Simulation summary

HSEsol run on SrCu7O12 (Im-3), neutral O vacancy, 40-atom cell finished: mean density of states in a window of roughly ±0.4 eV centred on EF = 0.249 states/eV per atom
HSE06 run on Ti3Ta3Ge4 (C2), As substituting for Ge (site 2 of 3), 1 in 12 finished: mean density of states in a window of roughly ±0.4 eV centred on EF = 0.269 states/eV per atom
PBEsol run on BaCo6As4 (I4/mmm), Ga substituting for As (4-fold site), 1 in 16 (remark: doubtful: it relaxed to a cell whose proportions differ from the given one's by over 8%) finished: mean density of states in a window of roughly ±0.4 eV centred on EF = 0.720 states/eV per atom
MS-PBEl run on HfZrTi4N6 (P3m1, No. 156) finished: mean density of states in a window of roughly ±0.4 eV centred on EF = 0.386 states/eV per atom
PBEsol run on Ba2AgZn3 (Fmmm, No. 69), Cd_Ag defect, 1 of 4 replaced finished: mean density of states in a window of roughly ±0.4 eV centred on EF = 0.700 states/eV per atom
HSE06 run on Ca2HfPt4Ga3 (P-4m2, No. 115) finished: mean density of states in a window of roughly ±0.4 eV centred on EF = 0.410 states/eV per atom
OFR2 run on Hf3ZrS5Te3 (P3m1), Sb substituting for Te (site 3 of 3), 1 in 12 finished: mean density of states in a window of roughly ±0.4 eV centred on EF = 0.215 states/eV per atom
optB88-vdW run on Hf2O (Pnnm, No. 58) finished: mean density of states in a window of roughly ±0.4 eV centred on EF = 0.383 states/eV per atom
r2SCAN run on Ti7CN6 (C2/m, No. 12), neutral V_Ti defect (site 4 of 4), supercell of 42 atoms finished: mean density of states in a window of roughly ±0.4 eV centred on EF = 0.330 states/eV per atom
optB88-vdW run on Hf3Nb3CoSb2 (P-62m) finished: mean density of states in a window of roughly ±0.4 eV centred on EF = 0.660 states/eV per atom
r2SCAN+D3(BJ)-ATM+SOC run on Ga2AlN2As (Pm, No. 6), neutral As_Ga defect (site 1 of 4), supercell of 24 atoms finished: mean density of states in a window of roughly ±0.4 eV centred on EF = 0.057 states/eV per atom
PBEsol run on Ba3Ru2BiO9 (P-3m1, No. 164), neutral V_Ru defect, supercell of 30 atoms finished: mean density of states in a window of roughly ±0.4 eV centred on EF = 0.551 states/eV per atom
PBEsol run on Ni2SnSb (Pmmn, No. 59) finished: mean density of states in a window of roughly ±0.4 eV centred on EF = 0.487 states/eV per atom
HSE06 run on YRh2PdGa4 (R-3m) finished: mean density of states in a window of roughly ±0.4 eV centred on EF = 0.332 states/eV per atom
HSE12s run on AlIn2Ga3As2Sb4 (C222, No. 21) finished: mean density of states in a window of roughly ±0.4 eV centred on EF = 0.335 states/eV per atom
r2SCAN run on Nb2As3 (C2/m, No. 12) finished: mean density of states in a window of roughly ±0.4 eV centred on EF = 0.498 states/eV per atom
HISS run on V2Ru3 (I4/mmm, No. 139), Ti_V defect, 1 of 10 replaced finished: mean density of states in a window of roughly ±0.4 eV centred on EF = 0.404 states/eV per atom
HSE06 run on Sc2Rh3Sn2 (R3m, No. 160) finished: mean density of states in a window of roughly ±0.4 eV centred on EF = 0.295 states/eV per atom
optB88-vdW run on La2PtGa (P21/m), neutral N interstitial, 32-atom cell finished: mean density of states in a window of roughly ±0.4 eV centred on EF = 0.886 states/eV per atom
mBEEF run on Fe5Si2Ge (I4/mmm, No. 139) finished: mean density of states in a window of roughly ±0.4 eV centred on EF = 0.345 states/eV per atom, spin polarization near EF = 80.01 %, largest local spin magnetic moment μ_spin = 2.782 Bohr magnetons
PBEsol run on Mg5PdZn2 (Fmmm, No. 69), Cu_Pd defect, 1 of 4 replaced (remark: doubtful) finished: mean density of states in a window of roughly ±0.4 eV centred on EF = 0.315 states/eV per atom
optB88-vdW run on WTiO4 (Pmc21, No. 26), N_O defect (next to 2 W), 1 of 16 replaced finished: mean density of states in a window of roughly ±0.4 eV centred on EF = 0.412 states/eV per atom
r2SCAN+rVV10 run on TaV2Ga (P4/mmm, No. 123) finished: mean density of states in a window of roughly ±0.4 eV centred on EF = 0.782 states/eV per atom
PBEsol run on Ni2BiSbP2 (P21, No. 4) finished: mean density of states in a window of roughly ±0.4 eV centred on EF = 0.425 states/eV per atom